Calculations on the (110) surface of MgZn2Te3 [C2221] (11.8 Å film) with AM05 (remark: doubtful: it includes the strain energy of another functional's geometry) yield a surface energy of 0.4 J m-2.
Calculations on NaMoF6(001) [Fm-3m] (8.4 Å film) with SOGGA (remark: doubtful: it includes the strain energy of another functional's geometry) yield a surface energy of 0.1 J m-2.
Calculations on Hf2NiC(001) [Cmcm] (6.7 Å film) with r2SCAN meta-GGA yield a surface energy of 2.6 J m-2.
With HSE06 hybrid DFT, we obtain for Lu2Ni2In(100) [P4/mbm] (10.8 Å film) (remark: doubtful: it includes the strain energy of another functional's geometry) a surface energy of 1.4 J m-2.
Calculations on the (010) surface of PdNi2Ge2 [Pm] (12.9 Å film) with DFT (PBEsol) yield a surface energy of 1.6 J m-2.
With DFT (PBEsol), we obtain for NaNdSe2(11-20) [R-3m] (6.3 Å film) a surface energy of 0.8 J m-2.
Calculations on the (100) surface of NaBTiO4 [I-4] (12.3 Å film) with BLYP (remark: doubtful: it includes the strain energy of another functional's geometry) yield a surface energy of 1.7 J m-2.
With HSE06 hybrid DFT, we obtain for ScIrAl2(001) [Cmcm] (7.0 Å film) (remark: doubtful: it includes the strain energy of another functional's geometry) a surface energy of 1.7 J m-2.
Calculations on HfZr4Ag(110) [P4/mmm] (6.6 Å film) with r2SCAN meta-GGA yield a surface energy of 1.6 J m-2.
With PET-OMat-S (machine-learned potential), we obtain for Y3FeAl3Sn2(10-10) [P-62m] (12.4 Å film) a surface energy of 0.9 J m-2.
Calculations on Ga3N2P(010) [Cmc21] (8.8 Å film) with DFT (PBEsol) yield a surface energy of 1.2 J m-2.
Calculations on the (110) surface of MnBiO4 [I41/amd] (10.2 Å film) with DFT (PBEsol) yield a surface energy of 0.4 J m-2.
With r2SCAN meta-GGA, we obtain for YbPb3(111) [Pm-3m] (11.1 Å film) a surface energy of 0.5 J m-2.
Calculations on the (010) surface of VHf2NbC4 [C2/m] (7.9 Å film) with r2SCAN meta-GGA (remark: doubtful: it includes the strain energy of another functional's geometry) yield a surface energy of 3.3 J m-2.
Calculations on SrV2O6(001) [C2/c] (8.4 Å film) with DFT (PBEsol) yield a surface energy of 0.4 J m-2.
With r²SCAN+rVV10, we obtain for La2AgSi(010) [P21/m] (4.4 Å film) a surface energy of 1.0 J m-2.
Calculations on the (100) surface of Cd6SSe4Te [C2] (12.9 Å film) with Stillinger-Weber (force field) yield a surface energy of 0.8 J m-2.
With HSE12, we obtain for Hf5In(10-10) [P-62m] (18.8 Å film) (remark: doubtful: it includes the strain energy of another functional's geometry) a surface energy of 2.3 J m-2.
Calculations on ordered Si0.5Ge0.5O2(010) [Cmmm] (12.3 Å film) with DFT (PBEsol) yield a surface energy of 1.1 J m-2.
Calculations on BaCu2HfSe4(001) [I222] (12.7 Å film) with HSE06 hybrid DFT yield a surface energy of 0.2 J m-2.
With r²SCAN+D3(BJ)-ATM+SOC, we obtain for CaPtAl(100) [Pnma] (14.2 Å film) (remark: doubtful: it includes the strain energy of another functional's geometry) a surface energy of 1.5 J m-2.
Calculations on MAX-phase Ti2AlN(10-10) (5.1 Å film) with MACE-MPA-0 (machine-learned potential) yield a surface energy of 2.3 J m-2.
Calculations on In2S3(11-20) [R-3c] (9.9 Å film) with HSE06 hybrid DFT yield a surface energy of 0.5 J m-2.
With DFT (PBEsol), we obtain for BaCd(110) [Pm-3m] (5.9 Å film) a surface energy of 0.5 J m-2.